Computed values

GFN1-xTB (tight binding) run on CuBr2 [C2/m], Al substituting for Cu, under -0.8% of biaxial strain in the (001) plane, 8.33% Al (remark: doubtful: the average over energy may be far from the value at the Fermi level itself, and can even change the other way) finished: density of states within about 0.4 eV of the Fermi energy = 0.867 states/eV per atom
r²SCAN run on Ni2Pd2Pt2Si3 [Amm2] finished: average volume per atom = 13.5 A^3/atom
PBE+rVV10L run on HfO4Ti [P2_1/m], neutral Va(Ti), supercell of 24 atoms finished: net spin magnetic moment per cell = 2 Bohr magnetons, largest local magnetic moment (spin contribution) = 0.715 Bohr magnetons
r²SCAN run on KYS2 [R-3m], (11-20) surface, 6.1 Å film finished: ionization potential (IP) = 4.46 eV